Simulation summary

DFT-LDA gives Ge$_{2}$SbBiTe$_{5}$ (P3m1) a directionally averaged hole effective mass (harmonic mean) of 0.058 m0. DFT (PBE) gives ordered BaHf$_{0.5}$Zr$_{0.25}$Ti$_{0.25}$O$_{3}$ (I4mm) (remark: doubtful) a directionally averaged hole effective mass (harmonic mean) of 1.260 m0. DFT (PBEsol) predicts that BaZnCO3F2 (P63/m) (+1.5% biaxial strain in the (10-10) plane) (remark: doubtful) has a directionally averaged hole effective mass (harmonic mean) of 4.846 m0. DFT (PBE) predicts that MgIr$_{2}$O$_{4}$ (Fd-3m) (remark: doubtful) has a directionally averaged hole effective mass (harmonic mean) of 6.279 m0. DFT-LDA predicts that ordered W$_{0.75}$Mo$_{0.25}$Se$_{1.25}$Te$_{0.75}$ (Pm) (remark: doubtful) has a directionally averaged hole effective mass (harmonic mean) of 1.274 m0. DFT (PBE) predicts that a nanosheet of InGe$_{2}$SbS$_{5}$ (isotropic in-plane strain of +1.2%) (remark: doubtful) has a directionally averaged hole effective mass (harmonic mean) of 0.422 m0. DFT (PBE) predicts that a nanosheet of Hf$_{2}$TiSnS$_{8}$ has a directionally averaged hole effective mass (harmonic mean) of 0.340 m0. DFT (PBEsol) gives MgCdZnO$_{3}$ (Cm) (biaxially strained by +0.5% in the (001) plane) (remark: doubtful) a directionally averaged hole effective mass (harmonic mean) of 0.598 m0.